Calculated properties

compound; space group; system; functional; remark; result
RuNiSi₂; P2₁, No. 4; +2% biaxial strain in the (001) plane; DFT (PBEsol); -; "E_strain 10.30 meV per atom; average in-plane stress (σxx + σyy)/2 (tensile > 0) 6.747 GPa"
Cu₂NiSn; Amm2, No. 38; +2% biaxial strain in the (001) plane, other dimensions held; SevenNet-0 (machine-learned potential); -; "E_strain 9.893 meV per atom; average in-plane stress (σxx + σyy)/2 (tensile > 0) 5.391 GPa"
ordered Mg₀.₇₅Zn₀.₂₅O; P4̄3m, No. 215; -1% biaxial strain in the (001) plane; PET-OMat-S (machine-learned potential); -; "E_strain 0.907 meV per atom; average in-plane stress (σxx + σyy)/2 (tensile > 0) -1.222 GPa"
TiO₂; P6₂22, No. 180; -4.5% biaxial strain in the (11-20) plane; Buckingham (force field); -; "E_strain 14.09 meV per atom; average in-plane stress (σxx + σyy)/2 (tensile > 0) -2.168 GPa"
ordered Ge₀.₂₅Si₀.₇₅; Cm, No. 8; -3% biaxial strain in the (001) plane; DFT (PBEsol); doubtful; E_strain 25.58 meV per atom
Ca2HgSb; Fm-3m; +1% biaxial strain in the (111) plane; DFT (PBEsol); doubtful; E_strain 1.097 meV per atom
ordered Mg₀.₂Zn₀.₈O; Cm, No. 8; +1% biaxial strain in the (100) plane; PET-OMAD-S (machine-learned potential); -; "E_strain 1.422 meV per atom; average in-plane stress (σxx + σyy)/2 (tensile > 0) 1.883 GPa"
α-GeTe; R3m, No. 160; -1.6% biaxial strain in the (11-20) plane; PET-OMat-S (machine-learned potential); -; "E_strain 2.940 meV per atom; average in-plane stress (σxx + σyy)/2 (tensile > 0) -1.098 GPa"
WMo3SeTe7; P3m1; +3% uniaxial strain along [11-20], other dimensions held; rev-vdW-DF2; doubtful; E_strain 8.257 meV per atom
TiSiO₄; Cmmm, No. 65; +3% biaxial strain in the (001) plane; DFT (LDA); -; "E_strain 21.76 meV per atom; average in-plane stress (σxx + σyy)/2 (tensile > 0) 12.63 GPa"
pyrochlore Ca₂Nb₂O₇; -; -1% biaxial strain in the (110) plane; MACE-MPA-0+D3(BJ) (machine-learned potential); -; "E_strain 2.443 meV per atom; average in-plane stress (σxx + σyy)/2 (tensile > 0) -2.988 GPa"
ordered Sn₀.₅Ge₀.₅Si₂N₄; Pm, No. 6; +1% biaxial strain in the (001) plane, other dimensions held; MACE-MPA-0 (machine-learned potential); -; "E_strain 2.915 meV per atom; average in-plane stress (σxx + σyy)/2 (tensile > 0) 3.839 GPa"
ordered CdAl₀.₅In₁.₅O₄; R3̄m, No. 166; +1.2% biaxial strain in the (0001) plane; DFT (PBE); -; "E_strain 2.855 meV per atom; average in-plane stress (σxx + σyy)/2 (tensile > 0) 2.969 GPa"
ordered InP₀.₅As₀.₅; P4̄m2, No. 115; +1% biaxial strain in the (001) plane; CHGNet 0.3.0 (machine-learned potential); -; "E_strain 0.502 meV per atom; average in-plane stress (σxx + σyy)/2 (tensile > 0) 0.274 GPa"
Mg₆O₅S; P2/m, No. 10; -2.25% uniaxial strain along [010]; MACE-MPA-0 (machine-learned potential); -; "E_strain 3.278 meV per atom; σ_uniaxial (tensile > 0) -2.909 GPa"
CoAuIn₂; Cmmm, No. 65; +2% biaxial strain in the (100) plane; DFT (PBE); -; "E_strain 5.616 meV per atom; average in-plane stress (σxx + σyy)/2 (tensile > 0) 2.339 GPa"
InAlO₃; Cm, No. 8; -2% biaxial strain in the (001) plane; DFT (PBEsol); -; "E_strain 5.720 meV per atom; average in-plane stress (σxx + σyy)/2 (tensile > 0) -3.797 GPa"
ordered YSc₀.₅In₀.₅N₂; C2/m, No. 12; -1% biaxial strain in the (100) plane; PET-MAD-S 1.6 (machine-learned potential); -; "E_strain 3.220 meV per atom; average in-plane stress (σxx + σyy)/2 (tensile > 0) -3.945 GPa"
InAl₂P₃; P3m1, No. 156; +2% uniaxial strain along [1-100], other dimensions held; DFT (LDA); -; "E_strain 3.853 meV per atom; σ_uniaxial (tensile > 0) 2.784 GPa"
CrNbS₂O₁₀; P4, No. 75; +3% uniaxial strain along [100], other dimensions held; SevenNet-0 (machine-learned potential); doubtful: the cells may differ in a second way, such as a distortion that only some of them made, so their differences needn't come from the stated change; "E_strain 6.718 meV per atom; σ_uniaxial (tensile > 0) 4.328 GPa"
Li₂HfWO₆; C2, No. 5; +1.6% uniaxial strain along [001]; DFT (PBE); -; "E_strain 0.670 meV per atom; σ_uniaxial (tensile > 0) 1.522 GPa"
ordered Ba₀.₅Sr₀.₅Zr₀.₅Ti₀.₅O₃; Pmm2, No. 25; +0.75% uniaxial strain along [001]; vdW-DF-C09; -; "E_strain 0.453 meV per atom; σ_uniaxial (tensile > 0) 1.414 GPa"
Ru₃Ir; P3̄m1, No. 164; +2% biaxial strain in the (11-20) plane; PET-OMat-S (machine-learned potential); -; "E_strain 21.25 meV per atom; average in-plane stress (σxx + σyy)/2 (tensile > 0) 11.96 GPa"
NaFeAs; P4/nmm, No. 129; +1.2% biaxial strain in the (001) plane; MACE-MPA-0 (machine-learned potential); -; "E_strain 1.579 meV per atom; average in-plane stress (σxx + σyy)/2 (tensile > 0) 1.228 GPa"